Computed values

formula	symmetry	theory	remark	result
Ba3AlSb3	Cmce	DFT-r2SCAN	-	Eg (r2SCAN, no SOC) 0.76 eV
ScCoIn5	P4/mmm	DFT-r2SCAN	-	lightness (L*) 84; CIELAB a* -4; yellowness (b*) 4; C* value in CIELAB color space 6
Nb2S	P4/nmm	r²SCAN+rVV10	-	imaginary part of the interband dielectric function at 0.5 eV 67; imaginary part of the interband dielectric function at 0.75 eV 52; imaginary part of the interband dielectric function at 1 eV 48; imaginary part of the interband dielectric function at 1.25 eV 35; imaginary part of the interband dielectric function at 1.5 eV 29; imaginary part of the interband dielectric function at 2 eV 20
GaCrF3	P-1	r²SCAN+U+rVV10	-	net magnetization 0.00 μB/atom
MoSi2-type Ti2Zn	I4/mmm	DFT-r2SCAN	-	Ti-3d N(EF) per eV per Ti atom 1.05; Zn-3d N(EF) per eV per Zn atom 0.019
TiFeCoGe	F-43m	DFT-r2SCAN	-	Drude plasma energy ħΩ_p 3.61 eV; root-mean-square Fermi velocity 4.73 ×10⁵ m/s; interconnect figure of merit ρλ 18.5 ×10⁻¹⁶ Ω m²
Sc4Cu2AuZn	R-3m	DFT-r2SCAN	metallic, and in good metals electrons carry most of the heat	B/G 2.18; longitudinal acoustic velocity 4.86 km/s; transverse sound velocity 2.59 km/s; average speed of sound 2.89 km/s; characteristic Debye temperature Θ 329 K; minimum lattice thermal conductivity 0.81 W/(m K)
CaNpF6	Fm-3m	r²SCAN shifted to the HSE06 gap	-	static index of refraction (electronic only) 1.38; high-frequency relative permittivity 1.91; real refractive index (589 nm) 1.39; Vd 76; lowest photon energy with direct absorption coefficient α_dir ≥ 1 μm⁻¹ 7.90 eV; calculated absorption onset relative to the band gap 3.66 eV
KNaAl2O(AsO4)2	Pnma	DFT-r2SCAN	-	second-order elastic constant C44 27.3 GPa; second-order elastic constant C55 31.3 GPa; second-order elastic constant C66 53.2 GPa
Sc6RuSb2	P-62m	DFT-r2SCAN	-	wavelength at the reflectance minimum 570 nm; reflectance at the dip 34 %
YMgZn	P-62m	DFT-r2SCAN	-	unscreened Drude ħω_p 3.48 eV; smallest eigenvalue of the unscreened plasma frequency tensor 2.59 eV; lowest plasmon energy 3.87 eV; optical transparency window width ΔE above the plasmon 0.00 eV; localised surface plasmon Q factor (−ε1/ε2) for 633 nm light 0.77; absorptance averaged over the solar spectrum in the opaque limit 35 %
ScNi2Cu3	P6/mmm	DFT-r2SCAN	-	Drude plasma energy ħΩ_p 4.67 eV; root-mean-square Fermi velocity 5.00 ×10⁵ m/s; interconnect figure of merit ρλ 12.6 ×10⁻¹⁶ Ω m²; smallest principal plasma frequency 4.54 eV; Drude plasma energy (maximum over directions) 4.93 eV; ρ0λ along the best axis 10.6 ×10⁻¹⁶ Ω m²
ScPtGe	Pnma	DFT-r2SCAN	-	unscreened Drude ħω_p 4.00 eV; smallest eigenvalue of the unscreened plasma frequency tensor 3.42 eV; lowest plasmon energy 16.86 eV; absorptance averaged over the solar spectrum in the opaque limit 49 %; visible light transmittance of a 10 nm film 34 %; spectral extent of optical hyperbolicity 0.00 eV
LaIrCuGa2	P4/nmm	DFT-r2SCAN	-	unscreened Drude ħω_p 4.39 eV; smallest eigenvalue of the unscreened plasma frequency tensor 4.08 eV; lowest plasmon energy 13.33 eV; localised surface plasmon Q factor (−ε1/ε2) for 633 nm light 0.17; absorptance averaged over the solar spectrum in the opaque limit 40 %; visible light transmittance of a 10 nm film 25 %
Cd5(BO3)3Cl	Cm	DFT-HSE06	-	calculated energy band gap 3.52 eV
Ce3Y5N8	R-3m	DFT-r2SCAN	-	E_form -1.85 eV atom⁻¹
Y8NTe3S3	R-3m	r²SCAN+rVV10	-	400–700 nm absorption cross section per volume of a sphere in water in the small-particle limit 28 μm²/μm³; 700–1350 nm absorption cross section per volume of a sphere in water in the small-particle limit 7.2 μm²/μm³
Cu2CoBr4	I-42m	r²SCAN+U+rVV10	-	hull distance 34 meV atom⁻¹; ρ_calc 4.92 g/cc
Ag2Ge3Br8	C2/m	r²SCAN+rVV10	-	energy offset between the first and second valence bands 0.41 eV
BaP3	C2/m	DFT-r2SCAN	-	electron effective mass 0.49 m0
PbCd3(CO3)4	R32	DFT-r2SCAN	-	calculated smallest same-k valence-to-conduction gap with SOC 3.85 eV
La2Ga2Ge	C2/m	DFT-r2SCAN	-	EFG Vzz (Ge) -8.33 ×10²¹ V/m²; η of the EFG at Ge 0.14; magnitude of the Ge quadrupole coupling constant 39.5 MHz; highest zero-field quadrupole resonance frequency of the Ge nuclei 6.57 MHz
Ca3Au4Ge2	C2/m	DFT-r2SCAN	-	second-order elastic constant C44 31.7 GPa; second-order elastic constant C55 28.5 GPa; second-order elastic constant C66 29.6 GPa; second-order elastic constant C15 -13.7 GPa; second-order elastic constant C25 -15.1 GPa; second-order elastic constant C35 -16.3 GPa
Ba2ZnUTe5	Cmc21	r²SCAN+rVV10	-	electron occupation of the 5p subshell per barium atom 6.0; normalized first moment of the occupied Ba 5p projected density of states about the VBM -13.31 eV; electron occupation of the 3d subshell per zinc atom 10; normalized first moment of the occupied Zn 3d projected density of states about the VBM -7.11 eV; electron occupation of the 6d subshell per uranium atom 2.5; electron occupation of the 5f subshell per uranium atom 3.0